Calculations on the (1 0 0) orthorhombic SrNiC2 surface (Amm2) (terminated by half a plane of Sr over NiC2, from the bulk band edges) with r²SCAN yield an ionization energy of 2.20 eV.